According to LDA (VWN), MoCo2 (Fd-3m) has a magnetization M of 0.4 μB/atom.
According to DFT (PBEsol), NiTa2O6 (P-1) (+2% biaxial strain in the (001) plane, other dimensions held) has a magnetization M of 0.2 μB/atom.